HSE06 gives La2BiAsO4Te2 (Amm2) a calculated direct gap E_g,dir of 1.244 eV.
HSE06 predicts that BaCuMnSe3 (P21/m) has a net magnetization of 0.7 μB per atom.
GGA-PBEsol predicts that CsLiO8BrCl (R3m) (remark: doubtful) has a hole effective mass (harmonic mean over directions) of 4.484 m0.
HSE06 gives CuNi (Pmma) (keeping the CuPt lattice) a density of states within about 0.2 eV of the Fermi energy of 0.276 states/eV per atom, a spin polarization P close to the Fermi level of -13.42 % and a largest atomic spin magnetic moment of 1.001 Bohr magnetons.